DFT results

When Ga substituting for Ge (site 2 of 2) in R8 Ge (R-3) (1 in 32) is calculated with DFT (PBE), the substitution energy is 0.08 eV.

When V substituting for W (next to 2 Ge and 8 Si) in W2MoGe2Si4 (Fmm2) (1 in 6) is calculated with PET-MAD-S 1.6 (machine-learned potential), the substitution energy is -0.34 eV.